{"compound": "CsCd₄As₃", "space_group": "P4/mmm", "system": "element: Cs", "method": "PET-MAD, harmonic, on a structure that the potential relaxed and DFT didn't", "one-dimensional root-mean-square displacement of cesium at 298 K (MLIP) [Å]": 0.158}